Simulation summary

r²SCAN predicts that Sn0.42Ge0.3In0.28O1.86 glass (remark: a learned potential made the glass) has a static dielectric constant of 14.0.
r2SCAN with HSE06's shift gives amorphous Al35Y33Si32 oxide (remark: a learned potential made the glass) a calculated Tauc gap of 6.19 eV and a refractive index at 633 nm of 1.736.
r2SCAN with HSE06's shift gives Al0.72Zr0.28O1.64 glass (remark: a learned potential made the glass) a calculated Tauc gap of 5.48 eV and a refractive index at 633 nm of 1.856.
r2SCAN+rVV10 predicts that Nb0.7La0.3O2.2 glass (remark: a learned potential made the glass) has a density of 5.046 g/cm³, a Young's modulus of 75.7 GPa, a mean coordination of the cations of 6.19, a mean bond length of 2.163 Å and a formation energy of -3.15 eV/atom.
r2SCAN+rVV10 predicts that amorphous Si83La10Al7 oxynitride with 62% N (remark: a learned potential made the glass) has a density of 3.376 g/cm³, a Young's modulus of 165 GPa, a mean coordination of the cations of 4.30, a mean bond length of 1.855 Å and a formation energy of -1.82 eV/atom.
r2SCAN with HSE06's shift gives amorphous As36Ge26Te38 (remark: a learned potential made the glass; this method failed a lab check: Tauc gap, between like materials) a calculated Tauc gap of 0.713 eV.
r2SCAN with HSE06's shift gives amorphous Ge44Sb22Se34 (remark: a learned potential made the glass) a refractive index at 1550 nm of 4.352.
r2SCAN+D3 gives Ge0.17As0.18Se0.65 glass (remark: a learned potential made the glass) a formation energy of -0.113 eV/atom.
a learned potential gives amorphous Sb21As6Se40.9Te32.1 a density of 5.308 g/cm³, a number density of 30.93 atoms/nm³ and a mean coordination of 2.561.
r2SCAN with HSE06's shift gives In0.48Si0.3Sn0.22O1.76 glass (remark: a learned potential made the glass) a calculated Tauc gap of 3.01 eV and a refractive index at 633 nm of 1.896.
r2SCAN+rVV10 gives amorphous Al45Si28La27 oxide (remark: a learned potential made the glass) a density of 3.914 g/cm³, a Young's modulus of 89.2 GPa, a mean coordination of the cations of 4.93, a mean bond length of 2.034 Å and a formation energy of -3.31 eV/atom.
r2SCAN with HSE06's shift gives Ge0.1Sb0.32Se0.58 glass (remark: a learned potential made the glass) a refractive index at 1550 nm of 3.177.
r2SCAN+rVV10 gives Ta0.4Al0.31Hf0.29O2.04 glass (remark: a learned potential made the glass) a density of 7.155 g/cm³, a Young's modulus of 127 GPa, a mean coordination of the cations of 5.55, a mean bond length of 1.977 Å and a formation energy of -3.27 eV/atom.
r²SCAN predicts that amorphous Sn50Ga41Hf9 oxide (remark: a learned potential made the glass) has a static dielectric constant of 13.9.
r²SCAN gives Fe-Si-Ta glass (20 at.% Si and 20 at.% Ta, balance Fe) (remark: a learned potential made the glass) a density of 9.619 g/cm³, a mean coordination of 12.5, a mean bond length of 2.646 Å and a formation energy of -0.0681 eV/atom.
r²SCAN gives Al0.4Zr0.31Ta0.29O1.94 glass (remark: a learned potential made the glass) a static dielectric constant of 14.3.
r2SCAN+rVV10 predicts that amorphous Al75Sr15La10 oxynitride with 36% N (remark: a learned potential made the glass) has a density of 3.788 g/cm³, a Young's modulus of 135 GPa, a mean coordination of the cations of 4.75, a mean bond length of 2.099 Å and a formation energy of -2.55 eV/atom.
r2SCAN+rVV10 gives amorphous Zn64Sn19Si17 oxide (remark: a learned potential made the glass) a density of 5.289 g/cm³, a Young's modulus of 96.0 GPa, a mean coordination of the cations of 4.57, a mean bond length of 1.959 Å and a formation energy of -1.92 eV/atom.
r2SCAN+rVV10 gives amorphous Hf51Al20Y15La14 oxide (remark: a learned potential made the glass) a density of 7.302 g/cm³, a Young's modulus of 132 GPa, a mean coordination of the cations of 6.16, a mean bond length of 2.167 Å and a formation energy of -3.68 eV/atom.
r2SCAN with HSE06's shift gives amorphous Sb30Ge17Te34Se19 (remark: a learned potential made the glass) a refractive index at 1550 nm of 4.613.
r2SCAN+rVV10 gives Ge0.25As0.18Sb0.2S0.37 glass (remark: a learned potential made the glass) a density of 4.292 g/cm³, a Young's modulus of 29.6 GPa, a mean coordination of 2.91, a mean bond length of 2.462 Å and a formation energy of -0.0901 eV/atom.
r²SCAN gives Si0.11C0.69O0.07H0.13 glass (2.649 g/cm3) (remark: a learned potential made the glass) a static dielectric constant of 16.5.
r2SCAN+rVV10 predicts that La0.62Hf0.38O1.69 glass (remark: a learned potential made the glass) has a density of 7.289 g/cm³, a Young's modulus of 95.4 GPa, a mean coordination of the cations of 6.44, a mean bond length of 2.339 Å and a formation energy of -3.74 eV/atom.
r²SCAN predicts that amorphous Ge24Se54Te22 (remark: a learned potential made the glass) has a static dielectric constant of 13.1.
r2SCAN with HSE06's shift gives amorphous Hf51Al49 oxynitride with 12% N (remark: a learned potential made the glass) a calculated Tauc gap of 4.61 eV and a refractive index at 633 nm of 2.015.
r2SCAN+rVV10 predicts that amorphous Hf38Al37Y25 oxynitride with 50% N (remark: a learned potential made the glass) has a density of 6.513 g/cm³, a Young's modulus of 141 GPa, a mean coordination of the cations of 5.14, a mean bond length of 2.107 Å and a formation energy of -2.54 eV/atom.
r2SCAN with HSE06's shift predicts that amorphous Si52P26La12Ca10 oxide (remark: a learned potential made the glass) has a refractive index at 633 nm of 1.572.
r2SCAN with HSE06's shift gives Ge0.38Sb0.07S0.55 glass (remark: a learned potential made the glass) a refractive index at 1550 nm of 2.773.
r2SCAN+rVV10 predicts that silicon oxynitride glass (N/(N+O) = 0.4) (remark: a learned potential made the glass) has a density of 2.741 g/cm³, a Young's modulus of 153 GPa, a mean coordination of the cations of 4.00, a mean bond length of 1.681 Å and a formation energy of -2.11 eV/atom.
r²SCAN predicts that Co0.74Zr0.14Fe0.12 glass (remark: a learned potential made the glass) has a density of 8.342 g/cm³, a mean coordination of 12.5, a mean bond length of 2.618 Å and a formation energy of -0.0155 eV/atom.
r2SCAN with HSE06's shift predicts that silicon-nitrogen-hydrogen glass (60 at.% Si, 18 at.% N and 22 at.% H, 2.321 g/cm3) (remark: a learned potential made the glass; this method failed a lab check: refractive index) has a refractive index at 633 nm of 3.359.
r2SCAN with HSE06's shift predicts that Hf0.51Sc0.49O1.75 glass (remark: a learned potential made the glass) has a calculated Tauc gap of 5.43 eV and a refractive index at 633 nm of 2.102.